Crystal & System & Functional & Remark & Result \\
\hline
gas-phase reaction Al(CH3CH(CH3)O)(CH3)2 + Si(NH2)4 → Al(NHSi(NH2)3)(CH3)2 + CH3CH(CH3)OH & second reactant: a molecular model of an amino group; surface modeled: silicon nitride & ωB97M-V//ωB97X-D3(BJ) & not checked against measurements; the saddle lies below the separated products & activation enthalpy at 298 K (from separated reactants, singlet path) -31.5 kJ/mol \\
silylation channel of the gas-phase IrH(CO)4 + Si2H6 reaction leading to Ir(SiH3)(CO)4 + SiH4 & - & ωB97M-V//ωB97X-D3(BJ) & not checked against measurements & activation enthalpy at 298 K (from separated reactants, singlet path) 238.7 kJ/mol \\
the gas-phase reaction SbH2(vinyl) → SbH3 + C2H2 & - & r2SCAN-D4//PBE0-D3(BJ) & not checked against measurements; the program warned about an electronic state & activation enthalpy at 298 K (one step) 282.1 kJ/mol \\
gas-phase reaction Ti(NHMe)(NMe2)3 → TiH(NMe2)3 + HN=CH2 & - & ωB97M(2)//PBE0-D3(BJ) & not checked against measurements & activation enthalpy at 298 K (one step) 202.9 kJ/mol \\
gas-phase protolysis Ru(EtCp)(dmpd) + HCl → Ru(dmpd)Cl + EtCpH & EtCpH: 1-ethylcyclopentadiene, dmpd: 2,4-dimethylpentadienyl & ωB97M-V//ωB97X-D3(BJ) & this method missed its lab check on activation energies; the saddle lies below the separated products & activation enthalpy at 298 K (from separated reactants, singlet path) 114.9 kJ/mol \\
the gas-phase ligand exchange GeCl4 + Zn(C2H5)2 → GeCl3CH2CH3 + Zn(C2H5)Cl & - & r2SCAN-D4//ωB97X-D3(BJ) & not checked against measurements & activation enthalpy at 298 K (from separated reactants, singlet path) 53.1 kJ/mol \\
gas-phase reaction Ru(EtCp)(dmpd) + C6H5OH → Ru(OC6H5)(dmpd) + EtCpH & second reactant: a molecular model of a phenolic hydroxyl; surface modeled: an oxidised carbon mask, or a resist; EtCpH: 1-ethylcyclopentadiene, dmpd: 2,4-dimethylpentadienyl & PW6B95-D3(BJ)//ωB97X-D3(BJ) & not checked against measurements; the saddle lies below the separated products & activation enthalpy at 298 K (from separated reactants, singlet path) 148.3 kJ/mol \\
gas-phase reaction PH2Me → PH + CH4 & - & CCSD(T)//PBE0-D3(BJ) & not checked against measurements; the products need a change of spin & activation enthalpy at 298 K (one step) 259.2 kJ/mol \\
gas-phase oxidative addition MoCp2 + CH3OH → MoH(CH3O)Cp2 & - & r2SCAN-D4//ωB97X-D3(BJ) & the same calculation in ωB97M-V missed its lab check on activation energies & activation enthalpy at 298 K (from separated reactants, triplet path) 95.5 kJ/mol \\
homogeneous gas reaction WOCl4 + H → WOCl3 + HCl (abstraction by H) & - & PBE0-D3(BJ)//ωB97X-D3(BJ) & the same calculation in ωB97M-V missed its lab check on activation energies; strong spin-orbit coupling is left out & activation enthalpy at 298 K (from separated reactants, doublet path) -4.6 kJ/mol \\
gas-phase reaction Sc(OiPr)3 → ScH(OiPr)2 + Me2CO & - & CCSD(T)//PBE0-D3(BJ) & not checked against measurements; the saddle lies below the separated products; a lower saddle may have been missed & activation enthalpy at 298 K (one step) 125.0 kJ/mol \\
gas-phase reaction MoO2Br2 + Si(OH)(OSiH3)3 → MoO(OSi(OSiH3)3)(OH)Br2 & second reactant: a molecular model of a lone silanol; surface modeled: silica & r2SCAN-D4//ωB97X-D3(BJ) & not checked against measurements & activation enthalpy at 298 K (from separated reactants, singlet path) 46.1 kJ/mol \\
gas-phase ligand exchange Ti(N(CH3)2)4 + Al(CH3)3 → Ti(N(CH3)2)3(CH3) + Al(N(CH3)2)(CH3)2 & - & PW6B95-D3(BJ)//ωB97X-D3(BJ) & not checked against measurements; the saddle lies below the separated products & activation enthalpy at 298 K (from separated reactants, singlet path) -9.5 kJ/mol \\
the gas-phase reaction SbEt3 + NH3 → SbEt2(NH2) + C2H6 & - & CCSD(T)//PBE0-D3(BJ) & not checked against measurements; the barrier from the reactants' complex may be much higher & activation enthalpy at 298 K (one step, from separated reactants) 206.5 kJ/mol \\
gas-phase reaction Hf(N(CH3)2)4 → HfH(N(CH3)2)3 + CH3NCH2 & - & PBE0-D3(BJ) & the same calculation in ωB97M-V missed its lab check on main-group barriers; the saddle lies below the separated products & activation enthalpy at 298 K (one step) 180.2 kJ/mol; activation entropy at 298 K and 1 bar (one step) -21 J/(mol K) \\
gas-phase reaction TaO(OiPr)3 → TaO(OH)(OiPr)2 + propene & - & CCSD(T)//PBE0-D3(BJ) & not checked against measurements & activation enthalpy at 298 K (one step) 247.3 kJ/mol \\
gas-phase reaction SiF3(NHEt) → SiF3(NH2) + C2H4 & - & ωB97M(2)//PBE0-D3(BJ) & not checked against measurements & activation enthalpy at 298 K (one step) 313.4 kJ/mol \\
gas-phase reaction Mo(EtCp)2H2 + NH3 → Mo(EtCp)H2(NH2) + EtCpH & - & r2SCAN-D4//PBE0-D3(BJ) & not checked against measurements; the saddle lies below the separated products; the barrier from the reactants' complex may be much higher & activation enthalpy at 298 K (one step, from separated reactants) 166.7 kJ/mol \\
gas-phase reaction SiH3N(C(CH3)(NCH(CH3)2))(CH(CH3)2) → HiPr-amd + SiH2 & HiPr-amd: N,N'-diisopropylacetamidine & ωB97M-V//PBE0-D3(BJ) & this method missed its lab check on main-group barriers; the saddle lies below the separated products & activation enthalpy at 298 K (one step) 146.3 kJ/mol \\
the gas-phase reaction WO2HBr → WO2 + HBr & - & ωB97M(2)//PBE0-D3(BJ) & not checked against measurements; the saddle lies below the separated products & activation enthalpy at 298 K (one step) 331.0 kJ/mol \\
gas-phase reaction SiH(CH3)3 + N2H4 → Si(CH3)3(NHNH2) + H2 & - & PW6B95-D3(BJ)//ωB97X-D3(BJ) & the same calculation in ωB97M-V missed its lab check on activation energies & activation enthalpy at 298 K (from separated reactants, singlet path) 164.2 kJ/mol \\
gas-phase reaction Hf(NHMe)(OMe)3 → HfH(OMe)3 + HN=CH2 & - & ωB97M-V//PBE0-D3(BJ) & not checked against measurements; the saddle lies below the separated products & activation enthalpy at 298 K (one step) 176.3 kJ/mol; Gibbs energy of activation at 298 K and 1 bar (one step) 185 kJ/mol; Gibbs energy of activation at 500 K and 1 bar (one step) 188 kJ/mol; Gibbs energy of activation at 700 K and 1 bar (one step) 191 kJ/mol \\
the gas-phase reaction Ru(allyl)2(CO)2 + NH3 → Ru(allyl)(NH2)(CO)2 + propene & - & ωB97M(2)//PBE0-D3(BJ) & not checked against measurements; the saddle lies below the separated products; the barrier from the reactants' complex may be much higher & activation enthalpy at 298 K (one step, from separated reactants) 77.5 kJ/mol \\
gas-phase reaction In(OMe)3 + H2O → In(OH)(OMe)2 + MeOH & - & PBE0-D3(BJ) & not checked against measurements; the saddle lies below the separated products; the reactants first form a complex; the barrier from the reactants' complex may be much higher & activation enthalpy at 298 K (one step, from separated reactants) -58.6 kJ/mol; activation entropy at 298 K and 1 bar (one step, from separated reactants) -151 J/(mol K) \\
the gas-phase ligand exchange Ga(CH3)3 + SiCl4 → Ga(CH3)2Cl + SiCl3CH3 & - & PW6B95-D3(BJ)//ωB97X-D3(BJ) & not checked against measurements & activation enthalpy at 298 K (from separated reactants, singlet path) 96.5 kJ/mol \\
gas-phase reaction HfCl4 + H2O2 → Hf(OOH)Cl3 + HCl & - & ωB97M-V//ωB97X-D3(BJ) & this method missed its lab check on activation energies; the saddle lies below the separated products & activation enthalpy at 298 K (from separated reactants, singlet path) -5.9 kJ/mol \\
gas-phase addition of CH3OH to MoOF4 to form Mo(CH3O)(OH)F4 & - & CCSD(T)//ωB97X-D3(BJ) (ωB97X-V for some structures) & not checked against measurements; its basis overbinds saddles with such heavy atoms, so the barrier is probably too low & activation enthalpy at 298 K (from separated reactants, singlet path) 88.5 kJ/mol \\
gas-phase reaction TiCl4 + HI → TiCl3I + HCl & - & CCSD(T)//ωB97X-D3(BJ) & the same calculation in ωB97M-V missed its lab check on activation energies; its basis overbinds saddles with such heavy atoms, so the barrier is probably too low & activation enthalpy at 298 K (from separated reactants, singlet path) 64.6 kJ/mol \\
gas-phase reaction SiF3(NEtMe) → SiF3(NHMe) + C2H4 & - & CCSD(T)//PBE0-D3(BJ) & not checked against measurements & activation enthalpy at 298 K (one step) 313.2 kJ/mol \\
gas-phase reaction P(OMe)3 + NH3 → P(NH2)(OMe)2 + MeOH & - & PBE0-D3(BJ) & not checked against measurements; the barrier from the reactants' complex may be much higher & activation enthalpy at 298 K (one step, from separated reactants) 181.1 kJ/mol; activation entropy at 298 K and 1 bar (one step, from separated reactants) -167 J/(mol K) \\
the gas-phase reaction Ti(NEt2)4 + HF → TiF(NEt2)3 + HNEt2 & - & r2SCAN-D4//PBE0-D3(BJ) & not checked against measurements; the reactants first form a complex; the barrier from the reactants' complex may be much higher & activation enthalpy at 298 K (one step, from separated reactants) -55.3 kJ/mol \\
the gas-phase reaction BMe2(OtBu) → BMe2(OH) + Me2C=CH2 & - & CCSD(T)//PBE0-D3(BJ) & not checked against measurements & activation enthalpy at 298 K (one step) 237.1 kJ/mol \\